Calculated properties

gaseous RuH2(PF3)4⁻, doublet, anion of: dihydridotetrakis(trifluorophosphine)ruthenium by ωB97X-D3(BJ) => lowest Hirshfeld spin population on one trifluorophosphine ligand 0.01, highest Hirshfeld spin population on one trifluorophosphine ligand 0.86
gaseous RhH(PF3)3⁺, doublet, cation of: hydridotris(trifluorophosphine)rhodium by ωB97X-D3(BJ) => lowest Hirshfeld spin population on one trifluorophosphine ligand 0.01, highest Hirshfeld spin population on one trifluorophosphine ligand 0.02